Calculated properties

We ran HSE06 ΔSCF on r²SCAN+rVV10 geometries on a surface Hf atom (bonded to 5 O, and to N of the adsorbate; 0.9 Å below the adsorbate-free surface's top heavy atom) beside intact adsorbed N2O on pristine monoclinic HfO2(001) (coverage 0.95 per nm²) (remark: its lab check passed, but had no case like this; the surface is metastable, as it has a lower form; its calibration, in a metal, may not carry over; less sure for a transition metal in a compound) and found that its Hf 4f7/2 binding energy (referenced to the vacuum level of the adsorbate-free surface, calibrated to one measured line) is 22.44 eV.